DFT results

Within HSE06 ΔSCF on r2SCAN+rVV10 geometries, a C atom (in C11H13Hf; bonded to 3 H and Hf) of reacted HfCp2Me2 (split into C11H13Hf (on O) and CH3 (on Si)) on dried amorphous SiO2, with strained, exposed Si and 1.4 free OH per nm² (coverage 0.69 per nm²) (remark: not checked against measurements; one small patch, and a learned potential made the glass; the surface is metastable, as it has a lower form; other products may be lower) is found to have a core-level C 1s binding-energy shift (relative to C bonded to 3 H and Hf in gaseous HfCp2Me2) of 0.17 eV.